Simulation summary

| Crystal | Case | Functional | Remark | Vertical level above valence band of 4H-SiC (charge 0 to -1) [eV] | Relaxation energy after the vertical transition (charge 0 to -1) [eV] | Vertical level above valence band of 4H-SiC (charge -1 to 0) [eV] | Relaxation energy after the vertical transition (charge -1 to 0) [eV] | Mass-weighted displacement ΔQ between the charge states (0/-1) [amu^½ Å] |
|---|---|---|---|---|---|---|---|---|
| vacancy on the Si site near the interface of SiO2 on the polar faces of 4H-polytype SiC, model 4 | in 4H-SiC, 6.4 Å from C-face SiO2/4H-SiC(000-1) interface 2, site coordinated by 4 C | HSE06 | one site in one model; the defect moves or rebonds away from this site; a broken-symmetry spin state; this method missed its lab check; includes rebonding | 3.01 | 0.86 | 1.08 | 1.07 | 9.7 |